Computed values

r²SCAN gives FeMn2N3 (I4/mmm) a magnetic moment of 0.00 μ_B/atom.
r²SCAN gives GdY2Sc3O12 (P1) (remark: the magnetic order is undecided) a magnetic moment of 0.39 μ_B/atom.
r2SCAN+rVV10 predicts that RuSn5Cd6Cu11SiTe18Se6 (P1) has a magnetic moment of 0.00 μ_B/atom.
r²SCAN gives W7TaTiCsSi18N36 (P-6m2) a magnetic moment of 0.00 μ_B/atom.
BEEF-vdW predicts that Pd2NiY7 (Cmc21) (remark: the magnetic order is undecided) has a magnetic moment of 0.15 μ_B/atom.
r2SCANh predicts that AlLa2N3 (C2/c) has a magnetic moment of 0.00 μ_B/atom.
r2SCAN+rVV10 predicts that MgSr4SiTe2Se (P4/nmm) has a magnetic moment of 0.00 μ_B/atom.
r²SCAN gives cubic perovskite SnCsF3 a magnetic moment of 0.00 μ_B/atom.
r2SCAN+rVV10 predicts that NiAs-type ScTe has a magnetic moment of 0.00 μ_B/atom.
r²SCAN predicts that Ti5ON3 (R3m) has a magnetic moment of 0.00 μ_B/atom.
r2SCAN+rVV10 predicts that Cd12Hg2CuGdS16 (I-42m) (remark: the magnetic order is undecided) has a magnetic moment of 0.22 μ_B/atom.
r2SCAN+rVV10 predicts that La2CdSe4 (I-42d) has a magnetic moment of 0.00 μ_B/atom.